Crystal, Space group, System, Functional, Formation energy from the elements [eV per atom]
CoNbO4, I41md, -, r2SCAN+rVV10, -2.22
Nb2VC2, R-3m, no spin, r2SCAN, -0.56